Task: estimate the LDA result for the (110) surface of Mo2RuCu (space group P4mm) (6.7 Å film).
Answer: computed bandgap 0.0 eV

Task: estimate the r²SCAN result for Fe on the Co site in orthorhombic CoNi3B2 (space group #42) (16.7% Fe-doped).
Answer: a-axis lattice constant 4.180 Å, cell length b 7.051 Å, lattice parameter c 6.983 Å, average distance from the impurity site to the 15 nearest atoms 2.460 Å and relative change in mean atomic volume 0.388 %

Task: estimate the WC result for tetragonal Co4Pt5Cu (space group #123).
Answer: density of states N(E) averaged over approximately E_F ± 0.4 eV 1.077 states/eV per atom, spin polarisation in the vicinity of the Fermi level -51.43 % and maximum spin magnetic moment on a single atom 1.939 Bohr magnetons

Q: What does r²SCAN give for the (100) face of orthorhombic Nb2CN (space group #44) (7.4 Å thick)?
A: The vacuum work function is 4.0 eV.

Q: What does GGA-PBEsol give for the (11-20) face of rhombohedral NaRhSe2 (space group #166) (7.6 Å thick)?
A: The ionisation energy is 4.3 eV.

Q: What does GW (G0W0 from HSE06) give for a neutral Hf vacancy in HfZrO4 (space group I41md) (24-atom cell)?
A: The computed energy separation between the highest filled and lowest empty states is 2.717 eV.

Task: estimate the SevenNet-0 (machine-learned potential) result for RbAu3Si (space group R3m) (remark: without LO-TO splitting).
Answer: ω_max(Γ) 245 1/cm

Task: estimate the r²SCAN result for the (10-10) face of rhombohedral LaAgAl4Ge2 (space group #166) (6.1 Å thick) (remark: doubtful).
Answer: density of states N(E) averaged over approximately E_F ± 0.2 eV 0.296 states/eV per atom

Task: estimate the r²SCAN result for S on the N site in trigonal molybdenum mononitride (MoN) (space group #156) (substituted fraction x = 1/18).
Answer: a-axis lattice constant 2.888 Å, lattice parameter c 2.861 Å, average distance from the impurity site to the 6 nearest atoms 2.323 Å and relative change in mean atomic volume 2.574 %

Task: estimate the rev-vdW-DF2 result for a sheet of 2H-NbTe2 (space group P63/mmc) (1 layer).
Answer: energy of cleavage 0.4 J m⁻²

Q: What does HSE give for monoclinic Mn7FePd6Ni2 (space group #5) (remark: not the ground state)?
A: The total magnetic moment per atom is 2.3 μB per atom.

Task: estimate the HSE result for the (10-11) face of hexagonal LaV6Sn6 (space group #191) (12.7 Å thick).
Answer: density of states N(E) averaged over approximately E_F ± 0.2 eV 0.386 states/eV per atom